First-principles data

Task: estimate the rev-vdW-DF2 result for Tl2GeBr6 (Fm-3m).
Answer: theoretical density 5.95 g/cc and decomposition energy (negative if stable) 25 meV/atom